Computed values

According to r2SCAN, ReB2-type ruthenium diboride(10-10) surface (P63/mmc) (10.0 Å thick) has a work function of 4.95 eV.